{"formula": "Li4La2TlIn", "sg": "R-3m", "case": "Si incorporated on the Tl sublattice (Si(Tl)), substitution level 1/4", "xc": "DFT-PBEsol", "substitutional energy [eV]": -0.06}
{"formula": "rutile-type zirconia", "case": "Hf incorporated on the Zr sublattice (Hf(Zr)), substitution level 1/8", "xc": "DFT-PBE", "remark": "doubtful: it includes the strain energy of another functional's geometry", "substitutional energy [eV]": -0.24}
{"formula": "In2AlP2As", "sg": "P3m1", "case": "Te incorporated on the As sublattice (Te(As)), substitution level 1/4", "xc": "DFT (LDA)", "remark": "doubtful", "substitutional energy [eV]": 0.77}
{"formula": "GeSi2N4", "sg": "Cc", "case": "Sb substituting for Si (site 1 of 2), 1 in 8", "xc": "DFT-PBE", "remark": "doubtful", "substitutional energy [eV]": 5.21}
{"formula": "Na2LiF3", "sg": "P-3m1", "case": "Mg incorporated on the Li sublattice (Mg(Li)), substitution level 1/4", "xc": "DFT (LDA)", "remark": "doubtful: it includes the strain energy of another functional's geometry", "substitutional energy [eV]": 1.80}
{"formula": "Ba2SrTi3O9", "sg": "Amm2", "case": "La substituting for Ba (site 1 of 2), 1 in 4", "xc": "DFT-PBEsol", "substitutional energy [eV]": -1.39}
{"formula": "HfSiO4", "sg": "I41/amd", "case": "Nb substituting for Hf, 1 in 6", "xc": "revPBE", "remark": "doubtful: it includes the strain energy of another functional's geometry", "substitutional energy [eV]": 3.75}
{"formula": "Li2CdGeSe4", "sg": "I-42m", "case": "Zn substituting for Cd, 1 in 5", "xc": "DFT-PBE", "substitutional energy [eV]": -0.02}
{"formula": "ordered Ge0.5Sn0.5O2", "sg": "Cmmm", "case": "Cl incorporated on the O sublattice (Cl(O)) (next to 2 Ge and 1 Sn), substitution level 1/16", "xc": "SevenNet-l3i5 (machine-learned potential)", "substitutional energy [eV]": 2.78}
{"formula": "ordered Sn0.5Ge0.25Si0.25O2", "sg": "Imm2", "case": "Sb incorporated on the Sn sublattice (Sb(Sn)) (site 1 of 2), substitution level 1/8", "xc": "r2SCAN+D3(BJ)", "substitutional energy [eV]": 2.46}
{"formula": "ordered WS1.5Se0.5", "sg": "P3m1", "case": "Cl incorporated on the Se sublattice (Cl(Se)), substitution level 1/4", "xc": "DFT-PBE", "remark": "doubtful: it includes the strain energy of another functional's geometry", "substitutional energy [eV]": 1.03}
{"formula": "W2MoVS8", "sg": "Pmm2", "case": "Nb incorporated on the W sublattice (Nb(W)) (site 2 of 2), substitution level 1/4", "xc": "PET-OMat-S (machine-learned potential)", "remark": "doubtful: it includes the strain energy of another functional's geometry", "substitutional energy [eV]": -0.37}
{"formula": "PdTeSe", "sg": "P3m1", "case": "I incorporated on the Se sublattice (I(Se)), substitution level 1/9", "xc": "DFT-r2SCAN", "substitutional energy [eV]": 0.38}
{"formula": "Ta4CN", "sg": "P-3m1", "case": "Zr incorporated on the Ta sublattice (Zr(Ta)) (next to 3 C), substitution level 1/16", "xc": "PET-OMat-S (machine-learned potential)", "substitutional energy [eV]": 0.08}
{"formula": "ordered W0.5Mo0.5N", "sg": "Pmc21", "case": "Nb incorporated on the Mo sublattice (Nb(Mo)), substitution level 1/8", "xc": "DFT-r2SCAN", "substitutional energy [eV]": -1.26}
{"formula": "ordered Hf0.25Zr0.5Ti0.25O2", "sg": "P2", "case": "N incorporated on the O sublattice (N(O)) (site 2 of 4), substitution level 1/32", "xc": "DFT-PBEsol", "substitutional energy [eV]": 5.57}
{"formula": "TaWSe4", "sg": "P-6m2", "case": "P incorporated on the Se sublattice (P(Se)) (next to 3 Ta), substitution level 1/16", "xc": "DFT (LDA)", "remark": "doubtful: it includes the strain energy of another functional's geometry", "substitutional energy [eV]": 1.29}
{"formula": "LuAl3O6", "sg": "R3", "case": "Ge substituting for Al (site 1 of 3), 1 in 12", "xc": "DFT-PBEsol", "remark": "doubtful", "substitutional energy [eV]": 5.26}
{"formula": "TaWSe2Te2", "sg": "P3m1", "case": "Br incorporated on the Se sublattice (Br(Se)) (next to 3 Ta), doped at 1 in 8, biaxially strained by +2% in the (0001) plane", "xc": "r2SCAN+rVV10", "remark": "doubtful: it includes the strain energy of another functional's geometry", "substitutional energy [eV]": -0.55}
{"formula": "W2MoC3", "sg": "P-6m2", "case": "B incorporated on the C sublattice (B(C)) (next to 6 W), substitution level 1/12", "xc": "DFT-r2SCAN", "substitutional energy [eV]": 0.81}
{"formula": "Pt2Al3", "sg": "P-3m1", "case": "In incorporated on the Al sublattice (In(Al)) (11-fold site), substitution level 1/18", "xc": "TPSS", "remark": "doubtful: it includes the strain energy of another functional's geometry", "substitutional energy [eV]": 1.04}
{"formula": "YScSiO5", "sg": "C2", "case": "Cl substituting for O (site 3 of 10), 1 in 20", "xc": "DFT-r2SCAN", "substitutional energy [eV]": 5.92}
{"formula": "Li6LaYBi4", "sg": "P2/m", "case": "Sb incorporated on the Bi sublattice (Sb(Bi)) (next to 2 La, 7 Li and 1 Y), substitution level 1/8", "xc": "revPBE", "remark": "doubtful: it includes the strain energy of another functional's geometry", "substitutional energy [eV]": -0.45}
{"formula": "ordered Mg0.5Zn0.5Se", "sg": "P3m1", "case": "Cl incorporated on the Se sublattice (Cl(Se)) (next to 1 Mg and 3 Zn), substitution level 1/18", "xc": "PBE+D3(BJ)", "remark": "doubtful: it includes the strain energy of another functional's geometry", "substitutional energy [eV]": 0.80}